| Crystal | Case | Method | Remark | in-plane dipole moment per unit area (2D polarization) [pC/m] | Electrostatic potential difference (top vacuum minus bottom vacuum) [V] | Z_eff per metal atom over its polar displacement [e] |
|---|---|---|---|---|---|---|
| single layer of SnS-type SnSiSeTe with Si and Te in the upper sublayer and Sn and Se in the lower sublayer | energy-minimized from a polar starting model | HSE06 on r2SCAN+rVV10 geometries | not checked against measurements; another form is lower than the polar one | 386 | -0.656 | 5.7 |